First-principles data

According to r2SCAN, from the optical spectrum, the Y-Co-Zn compound YCo3Zn2 (P6/mmm) (wavelength: 633, thickness: 10) has a free-carrier plasma energy of 4.42 eV. At the r2SCAN+rVV10 level, cesium nickel iodide (Cs2NiI4) (I4/mmm) shows a ρ of 4.78 g/cc and a cohesive energy of 2.89 eV per atom.